According to vdW-DF-cx, Al6Ga4TaZr in I-42m, No. 121 (remark: doubtful: it includes the strain energy of another functional's geometry) has a mixing energy relative to TaGa2Al3 and ZrGa2Al3 in the P-4m2 structure of 5.529 meV/atom.